Within DFT-PBEsol, MnPt4Ni3 (space group #99) is found to have a density of states within about 0.2 eV of the Fermi energy of 1.414 states/eV per atom, a spin polarisation near the Fermi level of -25.43 % and a largest on-site spin moment of 3.380 μB.
cubic Na3SbSe4 (space group I-43m) was studied in DFT (LDA), where its formation energy from the elements equals -0.74 eV per atom.